## TiN in No. 225, open step edge running parallel to [11-2] on Ti-terminated (111) terraces, unreconstructed, one layer high, from the vicinal (243) surface with terraces 8.9 Å wide, lowest-energy edge termination in PBEsol at midway chemical potentials, whose least coordinated atom is Ti with 3 neighbours, with 1 more N atom per period than the crystal and its terraces would have
LDA on rescaled PBEsol geometries results
remark: the same calculation in r2SCAN+rVV10 missed its lab check; the unreconstructed terrace may be unstable against steps
step formation energy per period (chemical potentials midway between the pure elements' limits): -993 meV
step formation energy per length (chemical potentials midway between the pure elements' limits): -194.0 meV/Å
step formation energy per period (Ti-rich, at pure Ti's chemical potential): 1185 meV
step formation energy per period (N-rich, at pure N's chemical potential): -3171 meV

## Co in P63/mmc, step along [0001] on the (10-10) surface, unreconstructed, terrace ending in a close pair of planes, one layer high, from the vicinal (2-1-10) surface with terraces 3.7 Å wide, second lowest-energy edge termination in PBEsol, whose least coordinated atom is Co with 5 neighbours
r²SCAN+rVV10 on rescaled PBEsol geometries results
remark: this method missed its lab check; a single point with large forces left, so relaxing it would change the energy
step formation energy per period: 1046 meV
step formation energy per length: 261.2 meV/Å